First-principles data

compound  case  theory  remark  result
amorphous indium zinc oxide with an atomic In:Zn ratio of 5:1  O atom (of a hydroxyl; neighbours In at 2.26 Å (which has 6 O), In at 2.32 Å (5 O), In at 2.41 Å (6 O); H at 0.990 Å; 0.99 Å from the defect) at interstitial H (charge +1; as a hydroxyl; nearest metals In at 2.6 Å, In at 2.7 Å, In at 2.9 Å, In at 3.0 Å and In at 3.2 Å), broadening of 1 eV, energy axis shifted so the ZnO peak matches experiment  r²SCAN with a full core hole  not checked against measurements; a learned potential made the glass  oxygen K-edge photoabsorption cross section at peak 1 of 3 0.89 Mb; O K-edge absorption cross section at the 2nd of 3 peaks 1.12 Mb; absolute height of the 3rd of 3 oxygen K-edge absorption peaks 1.04 Mb
amorphous gallium zinc oxide with an atomic Ga:Zn ratio of 1:5  O atom (neighbours Ga at 1.87 Å (which has 4 O), Zn at 1.91 Å (3 O), Zn at 2.07 Å (4 O), Zn at 2.10 Å (4 O); 2.84 Å from the defect) at an O vacancy (charge +2; the missing O was bonded to 4 Zn; nearest metals Zn at 1.9 Å, Zn at 2.4 Å, Zn at 2.7 Å, Zn at 2.8 Å and Ga at 3.1 Å), broadening of 1 eV, energy axis shifted so the ZnO peak matches experiment  r²SCAN with a full core hole  not checked against measurements; a learned potential made the glass; includes a lasting rearrangement of the glass  oxygen K-edge photoabsorption cross section at peak 1 of 2 0.96 Mb; O K-edge absorption cross section at the 2nd of 2 peaks 1.14 Mb
amorphous indium zinc oxide with an atomic In:Zn ratio of 2:1  O atom (of a hydroxyl; neighbours Zn at 2.05 Å (which has 4 O), In at 2.21 Å (6 O), Zn at 2.30 Å (5 O); H at 0.996 Å; 1.0 Å from the defect) at interstitial H (charge +1; as a hydroxyl; nearest metals Zn at 2.4 Å, In at 2.7 Å, In at 2.7 Å, Zn at 2.8 Å and In at 2.9 Å), broadening of 1 eV, energy axis shifted so the ZnO peak matches experiment  r²SCAN with a full core hole  not checked against measurements; a learned potential made the glass; includes a lasting rearrangement of the glass  oxygen K-edge photoabsorption cross section at peak 1 of 2 1.10 Mb; O K-edge absorption cross section at the 2nd of 2 peaks 1.55 Mb
amorphous Ga-Zn oxide (Ga:Zn = 1:1)  O atom (of a hydroxyl; neighbours Ga at 1.89 Å (which has 4 O), Ga at 2.15 Å (5 O); H at 0.999 Å; 1.0 Å from the defect) at interstitial H (charge +1; as a hydroxyl; nearest metals Ga at 2.4 Å, Zn at 2.6 Å, Zn at 2.6 Å, Ga at 2.6 Å and Zn at 2.7 Å), 1 eV broadening, energy scale calibrated to ZnO's measured peak  r²SCAN with half a core hole  not checked against measurements; a learned potential made the glass  oxygen K-edge photoabsorption cross section at peak 1 of 2 0.74 Mb; O K-edge absorption cross section at the 2nd of 2 peaks 1.71 Mb
a-InGaZnO4 cooled at a rate of 270 × 10¹² K/s  O atom (neighbours In at 2.05 Å (which has 5 O), Zn at 2.09 Å (5 O), In at 2.11 Å (5 O), In at 2.45 Å (6 O)), pristine structure from quench run 6, 1 eV line broadening, absolute energy scale set by the measured peak of ZnO  r²SCAN with half a core hole  not checked against measurements; a learned potential made the glass  oxygen K-edge photoabsorption cross section at peak 1 of 3 0.85 Mb; O K-edge absorption cross section at the 2nd of 3 peaks 0.95 Mb; absolute height of the 3rd of 3 oxygen K-edge absorption peaks 0.99 Mb
amorphous indium gallium zinc oxide with an atomic ratio of In:Ga:Zn = 1:2:1  O atom (neighbours Ga at 1.81 Å (which has 4 O), Zn at 1.83 Å (3 O), Zn at 1.96 Å (4 O); 2.87 Å from the defect) at an O vacancy (charge +2; the missing O was bonded to 1 In, 1 Ga and 1 Zn; nearest metals Zn at 2.4 Å, Ga at 2.8 Å, In at 2.9 Å, Ga at 3.1 Å and Ga at 3.2 Å), broadening of 1 eV, energy axis shifted so the ZnO peak matches experiment  r²SCAN with half a core hole  not checked against measurements; a learned potential made the glass  oxygen K-edge photoabsorption cross section at peak 1 of 3 1.36 Mb; O K-edge absorption cross section at the 2nd of 3 peaks 1.07 Mb; absolute height of the 3rd of 3 oxygen K-edge absorption peaks 0.47 Mb
amorphous indium gallium zinc oxide with an atomic ratio of In:Ga:Zn = 2:1:3  O atom (neighbours Ga at 1.85 Å (which has 4 O), Ga at 1.86 Å (5 O), Zn at 1.91 Å (4 O)), pristine structure from quench run 1, 1 eV line broadening, absolute energy scale set by the measured peak of ZnO  r²SCAN with a full core hole  not checked against measurements; a learned potential made the glass  oxygen K-edge photoabsorption cross section at peak 1 of 4 1.27 Mb; O K-edge absorption cross section at the 2nd of 4 peaks 0.77 Mb; absolute height of the 3rd of 4 oxygen K-edge absorption peaks 0.65 Mb; O K-edge NEXAFS peak height (absolute cross section, 4th of 4 peaks) 0.46 Mb
amorphous indium gallium zinc oxide with an atomic ratio of In:Ga:Zn = 1:4:1  O atom (neighbours Ga at 1.93 Å (which has 5 O), In at 2.11 Å (6 O), In at 2.27 Å (6 O)), pristine structure from quench run 2, 1 eV line broadening, absolute energy scale set by the measured peak of ZnO  LAK with a full core hole on r²SCAN geometries  not checked against measurements; a learned potential made the glass  oxygen K-edge photoabsorption cross section at peak 1 of 5 0.89 Mb; O K-edge absorption cross section at the 2nd of 5 peaks 0.83 Mb; absolute height of the 3rd of 5 oxygen K-edge absorption peaks 0.71 Mb; O K-edge NEXAFS peak height (absolute cross section, 4th of 5 peaks) 0.47 Mb; O K-edge NEXAFS peak height (absolute cross section, 5th of 5 peaks) 0.43 Mb